Computed values

non-crystalline In-Ga oxide of metal composition In:Ga = 1:5, O atom (bonded to 3 Ga at 1.84 to 1.97 Å), quenched, defect-free, sample ID 1 by LAK on r2SCAN geometries (remark: such values missed their lab check; a learned potential made the glass) → ¹⁷O QCC (C_Q) 4.39 MHz
amorphous phase of InGaZnO4 (3 K/ps quench), O atom (bonded to 1 In and 2 Ga at 1.84 to 2.18 Å), quenched, defect-free, sample ID 3 by LAK on r2SCAN geometries (remark: such values missed their lab check; a learned potential made the glass) → ¹⁷O QCC (C_Q) 5.15 MHz
amorphous In-Ga-Zn oxide (In:Ga:Zn = 1:1:4), O atom (bonded to 1 Ga and 3 Zn at 1.87 to 2.06 Å), defect-free, quenched sample 4 by HSE06 on r2SCAN geometries (remark: such values missed their lab check; a learned potential made the glass) → ¹⁷O QCC (C_Q) -3.48 MHz
amorphous In-Ga-Zn oxide (In:Ga:Zn = 3:1:1), O atom (bonded to 3 In; 3.45 Å from the defect) at an O vacancy (charge 0; the missing O was bonded to 4 In; nearest metals In at 1.9 Å, In at 2.0 Å, In at 2.6 Å, In at 2.6 Å and In at 3.6 Å) by HSE06 on r2SCAN geometries (remark: such values missed their lab check; a learned potential made the glass) → ¹⁷O QCC (C_Q) 4.88 MHz
a-InGaZnO (In:Ga:Zn = 2:3:1), O atom (bonded to 2 Ga and 1 Zn at 1.84 to 1.87 Å), quenched, defect-free, sample ID 2 by r2SCAN with semicore states (remark: such values missed their lab check; a learned potential made the glass) → ¹⁷O QCC (C_Q) 5.59 MHz
a-InGaZnO (In:Ga:Zn = 3:1:2), O atom (bonded to 3 In and 1 Zn at 2.01 to 2.34 Å), quenched, defect-free, sample ID 7 by r2SCAN with semicore states (remark: such values missed their lab check; a learned potential made the glass) → ¹⁷O QCC (C_Q) 4.29 MHz
non-crystalline In-Zn oxide of metal composition In:Zn = 1:2, O atom (bonded to 2 In and 2 Zn; 3.93 Å from the defect) at interstitial H (charge +1; as a hydroxyl; nearest metals Zn at 2.5 Å, In at 2.5 Å, In at 2.7 Å, In at 2.7 Å and In at 2.8 Å) by HSE06 on r2SCAN geometries (remark: such values missed their lab check; a learned potential made the glass) → ¹⁷O QCC (C_Q) -2.10 MHz
amorphous In-Ga-Zn oxide (In:Ga:Zn = 2:2:1), O atom (bonded to 2 In and 1 Ga at 1.83 to 2.17 Å), defect-free, quenched sample 6 by HSE06 on r2SCAN geometries (remark: such values missed their lab check; a learned potential made the glass) → ¹⁷O QCC (C_Q) 5.37 MHz
non-crystalline In-Ga oxide of metal composition In:Ga = 2:1, O atom (bonded to 2 In and 1 Ga; to 3 In and 1 Ga without the defect; 3.20 Å from the defect) at an O vacancy (charge +2; the missing O was bonded to 3 In and 1 Ga; nearest metals Ga at 2.1 Å, In at 2.4 Å, In at 2.6 Å, Ga at 3.2 Å and In at 3.3 Å) by r²SCAN (remark: such values missed their lab check; a learned potential made the glass) → ¹⁷O QCC (C_Q) 5.51 MHz, η (EFG) 0.48
a-InGaZnO (In:Ga:Zn = 4:2:3), O atom (bonded to 2 In and 2 Zn; 2.97 Å from the defect) at an O vacancy (charge 0; the missing O was bonded to 2 In, 1 Ga and 1 Zn; nearest metals In at 1.7 Å, Zn at 1.9 Å, In at 2.5 Å, Ga at 2.6 Å and Zn at 3.5 Å) by r²SCAN (remark: such values missed their lab check; a learned potential made the glass; it may ionize in a larger cell) → ¹⁷O QCC (C_Q) -2.40 MHz, η (EFG) 0.85
a-InGaZnO (In:Ga:Zn = 1:1:2), O atom (bonded to 1 In, 1 Ga and 1 Zn; to 1 In, 1 Ga and 2 Zn without the defect; 1.81 Å from the defect) at an O vacancy holding two H (charge +2; as one H on metal and a hydroxyl; the missing O was bonded to 1 In, 1 Ga and 2 Zn; nearest metals In at 2.0 Å, Zn at 2.2 Å, Zn at 2.4 Å, Ga at 2.6 Å and Zn at 3.5 Å) by r²SCAN (remark: such values missed their lab check; a learned potential made the glass; includes a lasting rearrangement of the glass) → ¹⁷O QCC (C_Q) 3.19 MHz, η (EFG) 0.66
a-InGaZnO (In:Ga:Zn = 1:2:1), O atom (bonded to 2 In and 1 Ga at 1.82 to 2.10 Å), quenched, defect-free, sample ID 2 by r²SCAN (remark: such values missed their lab check; a learned potential made the glass) → ¹⁷O QCC (C_Q) 5.43 MHz, η (EFG) 0.10
a-InGaZnO (In:Ga:Zn = 5:1:3), O atom (bonded to 1 In, 1 Ga and 2 Zn; 2.56 Å from the defect) at an O vacancy (charge 0; the missing O was bonded to 3 In and 1 Ga; nearest metals In at 2.0 Å, In at 2.1 Å, In at 2.3 Å, Ga at 2.6 Å and In at 3.5 Å) by HSE06 on r2SCAN geometries (remark: such values missed their lab check; a learned potential made the glass; it may ionize in a larger cell) → ¹⁷O QCC (C_Q) 3.81 MHz
non-crystalline Ga-Zn oxide of metal composition Ga:Zn = 1:2, O atom (bonded to 4 Zn at 1.93 to 2.22 Å), quenched, defect-free, sample ID 1 by HSE06 on r2SCAN geometries (remark: such values missed their lab check; a learned potential made the glass) → ¹⁷O QCC (C_Q) 3.42 MHz
non-crystalline In-Zn oxide of metal composition In:Zn = 1:3, O atom (bonded to 3 In and 1 Zn at 1.99 to 2.38 Å), quenched, defect-free, sample ID 2 by LAK on r2SCAN geometries (remark: such values missed their lab check; a learned potential made the glass) → ¹⁷O QCC (C_Q) 1.44 MHz
amorphous In-Ga-Zn oxide (In:Ga:Zn = 2:1:3), O atom (bonded to 2 In, 1 Ga and 1 Zn; 3.38 Å from the defect) at interstitial H (charge -1; as H on metal; nearest metals In at 1.7 Å, Ga at 2.6 Å, Zn at 2.7 Å, Ga at 2.8 Å and Zn at 3.1 Å) by HSE06 on r2SCAN geometries (remark: such values missed their lab check; a learned potential made the glass; usually not the lowest form at this charge; includes a lasting rearrangement of the glass) → ¹⁷O QCC (C_Q) 1.41 MHz
non-crystalline In-Zn oxide of metal composition In:Zn = 1:1, O atom (bonded to 1 In and 3 Zn; 2.91 Å from the defect) at an O vacancy holding one H (charge +1; as H on metal; the missing O was bonded to 3 In and 1 Zn; nearest metals Zn at 1.9 Å, In at 2.2 Å, In at 2.6 Å, In at 2.7 Å and Zn at 2.7 Å) by r²SCAN (remark: such values missed their lab check; a learned potential made the glass) → ¹⁷O QCC (C_Q) 1.43 MHz, η (EFG) 0.48
a-InGaZnO (In:Ga:Zn = 2:1:1), O atom (bonded to 2 In and 1 Zn; to 3 In and 1 Zn without the defect; 3.81 Å from the defect) at an O vacancy holding one H (charge -1; as H on metal; the missing O was bonded to 4 In; nearest metals In at 1.9 Å, In at 2.4 Å, In at 2.7 Å, In at 2.9 Å and In at 3.5 Å) by HSE06 on r2SCAN geometries (remark: such values missed their lab check; a learned potential made the glass; it may ionize in a larger cell; metals trap two of the electrons, and in HSE06 such forms are almost never as stable as charge +1; the sign means little, as η is near 1) → ¹⁷O QCC (C_Q) 3.76 MHz
a-InGaZnO (In:Ga:Zn = 10:1:1), O atom (bonded to 3 In and 1 Zn at 1.96 to 2.24 Å), quenched, defect-free, sample ID 1 by r²SCAN (remark: such values missed their lab check; a learned potential made the glass) → ¹⁷O QCC (C_Q) -1.69 MHz, η (EFG) 0.26
non-crystalline In-Ga oxide of metal composition In:Ga = 1:1, O atom (neighbours Ga at 1.84 Å (which has 4 O), Ga at 1.85 Å (4 O), In at 2.39 Å (4 O); 3.16 Å from the defect) at an O vacancy holding one H (charge -1; as H on metal; the missing O was bonded to 3 In; nearest metals In at 1.6 Å, In at 2.1 Å, Ga at 3.1 Å, In at 3.5 Å and In at 3.6 Å) by LAK on r2SCAN geometries (remark: such values missed their lab check; a learned potential made the glass; it may ionize in a larger cell; metals trap two of the electrons, and in HSE06 such forms are almost never as stable as charge +1) → ¹⁷O QCC (C_Q) 4.84 MHz, η (EFG) 0.30
non-crystalline Ga2O3, O atom (bonded to 3 Ga; 3.75 Å from the defect) at interstitial H (charge +1; as a hydroxyl; nearest metals Ga at 2.4 Å, Ga at 2.5 Å, Ga at 2.6 Å, Ga at 2.6 Å and Ga at 2.7 Å) by r²SCAN (remark: such values missed their lab check; a learned potential made the glass) → ¹⁷O QCC (C_Q) 4.19 MHz, η (EFG) 0.38
non-crystalline In-Zn oxide of metal composition In:Zn = 2:1, O atom (bonded to 3 In and 1 Zn at 2.06 to 2.17 Å), quenched, defect-free, sample ID 1 by r²SCAN (remark: such values missed their lab check; a learned potential made the glass) → ¹⁷O QCC (C_Q) 0.92 MHz, η (EFG) 0.60
a-InGaZnO (In:Ga:Zn = 5:1:6), O atom (bonded to 1 Ga and 3 Zn; 2.72 Å from the defect) at an O vacancy holding two H (charge 0; as two H on metals; the missing O was bonded to 2 In and 1 Ga; nearest metals Ga at 1.8 Å, In at 2.1 Å, Zn at 3.0 Å, In at 3.2 Å and Zn at 3.4 Å) by LAK on r2SCAN geometries (remark: such values missed their lab check; a learned potential made the glass; includes a lasting rearrangement of the glass) → ¹⁷O QCC (C_Q) 3.83 MHz
non-crystalline In-Zn oxide of metal composition In:Zn = 1:5, O atom (bonded to 1 In and 3 Zn; 2.87 Å from the defect) at an O vacancy holding one H (charge -1; as H on metal; the missing O was bonded to 4 Zn; nearest metals Zn at 1.8 Å, Zn at 1.9 Å, Zn at 2.4 Å, Zn at 2.6 Å and Zn at 3.2 Å) by LAK on r2SCAN geometries (remark: such values missed their lab check; a learned potential made the glass; it may ionize in a larger cell; metals trap two of the electrons, and in HSE06 such forms are almost never as stable as charge +1) → ¹⁷O QCC (C_Q) 2.82 MHz